Simulation summary

| Compound | Case | Theory | Remark | C_Q (e²qQ/h) of ⁶⁷Zn [MHz] |
|---|---|---|---|---|
| InGaZnO4 in the amorphous phase | Zn atom (bonded to 4 O at 1.88 to 2.01 Å), pristine structure from quench run 2 | LAK on r2SCAN geometries | such values missed their lab check; a learned potential made the glass | 20.0 |